phi-In2Ag, In-site Al (AlIn), 1 in 16
functional: DFT-r2SCAN
remark: doubtful
density of states within about 0.4 eV of the Fermi level: 0.344 states/eV per atom

Al6Ti (C2/m)
functional: vdW-DF3-opt2
density of states within about 0.4 eV of the Fermi level: 0.646 states/eV per atom

Cu4Ag (P4/nmm)
functional: DFT-r2SCAN
remark: doubtful: it relaxed to a cell whose proportions differ from the given one's by over 8%
volume: 12.6 Å³/atom

Sr3In8Sn3 (C2/m)
functional: DFT-r2SCAN
density of states within about 0.4 eV of the Fermi level: 0.353 states/eV per atom

MnBa2O3 (C2/c), Ba-site Rb (RbBa) (site 2 of 2), 1 in 8
functional: r²SCAN+rVV10
remark: not the ground state
calculated widest gap near the Fermi level: 0.683 eV
calculated gap between filled and empty levels: 0.000 eV

CrPS3Te, Cr-site Zn (ZnCr) in a sheet, 1 in 6
functional: DFT-r2SCAN
ionization energy: 5.99 eV

CdZn5SeTe5 (Cm), neutral Cd-on-Zn antisite (site 3 of 5), 36-atom cell, from the pure elements
functional: DFT-PBEsol
formation energy: 0.21 eV

NiPt2Cs2Se4 (Fmmm), neutral Ni vacancy (VNi), 36-atom cell
functional: r²SCAN+rVV10
net spin moment of the cell: 1.996 μB
largest spin moment on one atom: 0.234 μB

InPtF6 (P-1), neutral interstitial H atom (H_i), 32-atom cell
functional: DFT-r2SCAN
density of states within about 0.4 eV of the Fermi level: 0.189 states/eV per atom

Pb4SSe3 (Imm2), neutral S vacancy (VS), 32-atom cell
functional: LC-ωPBE
calculated widest gap near the Fermi level: 3.249 eV
calculated gap between filled and empty levels: 3.249 eV

CsPS3 (Immm), neutral S vacancy (VS) (4-fold site), 40-atom cell
functional: DFT-HSE06
calculated widest gap near the Fermi level: 3.075 eV
calculated gap between filled and empty levels: 3.075 eV

InGaAsSb (Pmn21), Ge substituting for Ga, 1 in 8
functional: DFT-PBEsol
substitution energy: 1.03 eV

MgZrPd (P31m)
functional: MN15-L
density of states within about 0.4 eV of the Fermi level: 0.902 states/eV per atom

Hg2Zn5Cd3S2Te8 (P1)
functional: DFT-PBEsol
formation energy: -0.38 eV/atom

Sn2Pb3MgSe6 (P3m1), Pb-site Sb (SbPb) (site 2 of 3), 16.7% Sb
functional: DFT (LDA)
calculated gap between filled and empty levels: 0.000 eV

Ca2VO3 (Immm), neutral V vacancy, 36-atom cell
functional: vdW-DF2
calculated widest gap near the Fermi level: 1.035 eV
calculated gap between filled and empty levels: 0.000 eV

Ni2Nb, (001)-oriented film, about 11 Å thick (on the ordered crystal's own axes)
functional: AM05
work function: 4.34 eV

Ca3STe2 (P-3m1), neutral O interstitial, 24-atom cell, from the pure elements
functional: DFT-PBEsol
formation energy: -1.35 eV

PoSe3(001) surface (Im-3m), 14.7 Å film
functional: DFT-HSE06
calculated band gap: 0.00 eV

Nb2TiSnS8 (C2), 2D sheet, 2 layers
functional: BEEF-vdW
ionization energy: 5.70 eV

L12 PtFe3(311) surface, 4.4 Å film
functional: r²SCAN+rVV10
net magnetic moment: 2.44 μB/atom

BiAu2In (Pmmn), neutral Au-on-Bi antisite defect (AuBi), 32-atom cell
functional: vdW-DF3-opt2
density of states within about 0.4 eV of the Fermi level: 0.394 states/eV per atom

Sr2TeBr2(11-20) surface (P-3m1), 7.1 Å film
functional: DFT-PBEsol
electron affinity: 2.32 eV

AlIn3As4 (Amm2), neutral In-on-Al antisite defect (InAl), 32-atom cell
functional: DFT-HSE06
calculated widest gap near the Fermi level: 0.851 eV
calculated gap between filled and empty levels: 0.851 eV